Computed values

rev-vdW-DF2 predicts that Ru(PF3)* → Ru* + PF3* on the Ru(0001) surface has a Ru-F distance in the transition state (breaking bond) of 3.34 Å, a magnitude of the transition state's imaginary frequency (rigid slab) of 71 cm-1, a net Bader charge on the adsorbate in the transition state of -0.26 e and a zero-point correction to the forward barrier of -0.02 eV.